BiBaO2Br (C2/m)
functional: vdW-DF3-opt2
volume: 22.7 Å³ per atom